Simulation summary

Task: estimate the PBEsol result for Ge4SeSTe2 (P2/m).
Answer: formation energy -0.15 eV/atom

Task: estimate the PBE result for Sn2ScNaO6 (I-42m).
Answer: formation energy -1.94 eV/atom

Task: estimate the PBEsol result for FeMn (P4/mmm) (remark: doubtful).
Answer: formation energy 0.00 eV/atom

Q: What does SevenNet-l3i5 (machine-learned potential) give for CdMgTe2 (P-4m2)?
A: The formation energy is -0.68 eV/atom.

Task: estimate the SevenNet-0 (machine-learned potential) result for GaAuBa2O4 (P4/mmm).
Answer: formation energy -1.69 eV/atom

Task: estimate the PBE result for ZrSiC2 (P3m1).
Answer: formation energy -0.07 eV/atom

Task: estimate the MACE-MPA-0 (machine-learned potential) result for MgBe3O4 (I-42m).
Answer: formation energy -2.76 eV/atom

Task: estimate the r²SCAN+rVV10 result for SnO (Pmn21) (remark: doubtful: it includes the strain energy of another functional's geometry).
Answer: formation energy -1.39 eV/atom
As measured, SnO (romarchite, P4/nmm) has a formation enthalpy of -285.8 kJ/mol.

Task: estimate the LDA result for HfTaNb2N4 (P3m1) (remark: doubtful: it includes the strain energy of another functional's geometry).
Answer: formation energy -1.60 eV/atom

Q: What does PBE give for TaSi3C2Ge2 (P3m1) (remark: doubtful: it includes the strain energy of another functional's geometry)?
A: The formation energy is 0.16 eV/atom.

Q: What does MACE-MPA-0 (machine-learned potential) give for NiPtGeSi (Pm)?
A: The formation energy is -0.48 eV/atom.

Q: What does PBE give for AgMn (Pm-3m) (remark: not the ground state)?
A: The formation energy is 0.17 eV/atom.